Calculated properties

| formula | symmetry | functional | remark | result |
|---|---|---|---|---|
| Hg4S6Si | Cc | r2SCAN meta-GGA | the crystal is unstable | decomposition energy for release of solid S 0.44 eV per S atom |
| silver bismuth sulphide | R-3m | r2SCAN meta-GGA | the crystal is unstable | decomposition energy for release of solid S 0.28 eV per S atom |
| CuPS | Pnma | r2SCAN meta-GGA | the crystal is unstable | decomposition energy for release of solid S 0.47 eV per S atom |
| CsPt2S3 | R-3m | r2SCAN+rVV10 | - | decomposition energy for release of solid S 0.91 eV per S atom; first-stage gravimetric sulfur release capacity 2.6 % |